Computed values

## MgHgSe2 in Pmn21
r2SCAN+rVV10 results
bulk over shear modulus: 3.59
longitudinal sound speed: 3.47 km/s
transverse sound speed: 1.57 km/s
mean sound speed: 1.77 km/s
Debye temperature: 174 K
minimum lattice thermal conductivity: 0.40 W/(m K)

## Sc2Ir in Pnma
r²SCAN results
energy of formation: -0.83 eV/atom

## La2Rh3Ge5 in Ibam
r²SCAN results
field gradient Vzz (La): -2.31 ×10²¹ V/m²
field gradient's asymmetry (La): 0.63
quadrupole coupling size (La): 11.5 MHz
highest NQR line (La): 2.36 MHz

## tetragonal La<sub>2</sub>CuGa<sub>3</sub>Al<sub>4</sub> in No. 115
r²SCAN results
electrons per atom (filled shells, Ga 4s): 1.0
band centre from the Fermi level (filled shells, Ga 4s): -7.34 eV
electrons per atom (filled shells, Ga 4p): 2.3
band centre from the Fermi level (filled shells, Ga 4p): -3.35 eV
electrons per atom (filled shells, Al 3p): 2.0
band centre from the Fermi level (filled shells, Al 3p): -3.59 eV